First-principles data

MACE-MPA-0 (machine-learned potential) predicts that Mg5Se2Te3 (I-4m2) (remark: without LO-TO splitting) has a highest-frequency Γ mode without LO–TO splitting of 279 cm-1.
r2SCAN meta-GGA predicts that SnSe2 (I-42d) (remark: without LO-TO splitting) has a highest-frequency Γ mode without LO–TO splitting of 243 cm-1.
DFT (PBEsol) gives GePtO4 (I4_1md) (remark: without LO-TO splitting) a highest-frequency Γ mode without LO–TO splitting of 818 cm-1.
DFT (PBEsol) gives InAl2P2N (I-4m2) (remark: without LO-TO splitting) a highest-frequency Γ mode without LO–TO splitting of 484 cm-1.
r2SCAN meta-GGA gives SrAg2PbS4 (I-42m) (uniaxial strain ε = -1.5% along [100]) (remark: without LO-TO splitting) a highest-frequency Γ mode without LO–TO splitting of 312 cm-1.
DFT (PBEsol) gives Cd6SeTe5 (P-4m2) (remark: without LO-TO splitting) a highest-frequency Γ mode without LO–TO splitting of 170 cm-1.
DFT (PBEsol) predicts that SrHg2Al2 (I4/mmm) (remark: without LO-TO splitting) has a highest-frequency Γ mode without LO–TO splitting of 234 cm-1.
DFT (PBEsol) gives Lu4S4TeSe (C2/m) (remark: without LO-TO splitting) a highest-frequency Γ mode without LO–TO splitting of 330 cm-1.
HSE06 hybrid DFT gives gamma′-Ni3Al (Pm-3m) (under biaxial strain of +3.6% in the (110) plane, other dimensions fixed) (remark: without LO-TO splitting) a highest-frequency Γ mode without LO–TO splitting of 302 cm-1.
PET-OMat-S (machine-learned potential) predicts that TaSi (I41md) (on the lattice of TaAs) (remark: without LO-TO splitting) has a highest-frequency Γ mode without LO–TO splitting of 345 cm-1.
PET-OMat-S (machine-learned potential) predicts that Zr2VAl3 (R-3m) (uniaxial strain ε = -2.4% along [0001]) (remark: without LO-TO splitting) has a highest-frequency Γ mode without LO–TO splitting of 446 cm-1.
DFT (PBEsol) gives Cu2HgSnS4 (I-42m) (uniaxial strain ε = -1% along [110]) (remark: without LO-TO splitting) a highest-frequency Γ mode without LO–TO splitting of 339 cm-1.